Calculated properties

Formula, Space group, Theory, Result
ScZr2Cu, Immm, r²SCAN, lightness in the CIE L*a*b* color space 79; CIELAB a* 0.00; CIE b* 1; C*_ab 1
barium tin nitride (Ba2SnN2), Cmce, r²SCAN, interband part of Im ε(ω) at a photon energy of 3 eV 7.1; interband part of Im ε(ω) at a photon energy of 5 eV 5.9
magnesium chromium vanadium oxide (Mg2CrV3O8), R-3, r2SCAN+U shifted to the HSE06 gap, absorption threshold for vertical transitions at α = 1 μm⁻¹ 2.95 eV; calculated absorption threshold measured from the band-gap energy 0.18 eV; absorption threshold for vertical transitions at α = 10 μm⁻¹ 3.02 eV; α at 589 nm (direct transitions only) 0.00 per μm; ideal solar cell efficiency for a 0.5 μm thick absorber with direct absorption only 4.9 %
CdCl2-type nickel chloride, R-3m, r2SCAN+U+rVV10, 3d orbital population per Ni atom (occupied states) 8.3; barycentre of the filled part of the Ni 3d band referenced to the valence band edge E_v -3.01 eV; 3p orbital population per Cl atom (occupied states) 5.5; barycentre of the filled part of the Cl 3p band referenced to the valence band edge E_v -2.26 eV
sodium manganese oxide (Na6MnO4), P6_3mc, r2SCAN+U, m*_DOS (electrons) 0.19 m0; effective density of states at the conduction band edge at 300 K 2.1e+18 cm^-3; separation between the lowest conduction band and the next one of the same spin 2.94 eV; energy separation to the opposite-spin conduction band minimum 0.30 eV; hole eff. mass 22 m0; hole DOS effective mass 26 m0
silver palladium selenide (AgPd6Se8), R-3, r²SCAN, plasma energy ħω_p 2.16 eV; RMS Fermi velocity 2.75 ×10⁵ m/s; interconnect figure of merit ρλ 31.3 ×10⁻¹⁶ Ω m²; minimum plasma frequency 2.05 eV; plasma frequency along the direction where it is highest 2.22 eV; product of resistivity and electron mean free path along the most favourable axis 30.2 ×10⁻¹⁶ Ω m²
intermetallic Fe2CrGa, F-43m, r²SCAN, chromium site moment -2.84 μB
Hf2ZrPt9, P4/mmm, r²SCAN, interband part of Im ε(ω) at a photon energy of 0.5 eV 0.41; interband part of Im ε(ω) at a photon energy of 0.75 eV 1.3; interband part of Im ε(ω) at a photon energy of 1 eV 5.9; interband part of Im ε(ω) at a photon energy of 1.25 eV 15; interband part of Im ε(ω) at a photon energy of 1.5 eV 25; interband part of Im ε(ω) at a photon energy of 2 eV 37
intermetallic Nb6Mo5Ga, Immm, r²SCAN, resistivity–mean free path product along the worst axis 14.7 ×10⁻¹⁶ Ω m²
silver mercury vanadium oxide (AgHgVO4), C2, r²SCAN, pressure coefficient of the band gap dE_g/dP -15.7 meV/GPa; calculated band gap volume deformation potential 1.02 eV; calculated change in the smallest direct energy gap per unit volumetric strain -0.06 eV; K 65.3 GPa
CuI2Br4, P1, r2SCAN+rVV10, m*_DOS (electrons) 2.6 m0; effective density of states at the conduction band edge at 300 K 1.1e+20 cm^-3; separation between the lowest conduction band and the next one of the same spin 0.59 eV; hole eff. mass 0.45 m0; hole DOS effective mass 1.4 m0; effective density of states for holes at T = 300 K 4e+19 cm^-3
yttrium germanide (Y4Ge3), I-43d, r²SCAN, ratio of absorption cross-section to particle volume for a small sphere suspended in water at wavelengths of 400 to 700 nm 16 μm²/μm³; ratio of absorption cross-section to particle volume for a small sphere suspended in water at wavelengths of 700 to 1350 nm 4.7 μm²/μm³